formula, space group, case, theory, distance between the Be-O neighbours that the load stretches most (at 38.5% shear strain) [Å]
BeO, P63mc, "wurtzite structure, in shear on (0001) along [2-1-10], other stresses relaxed", DFT-r2SCAN, 1.811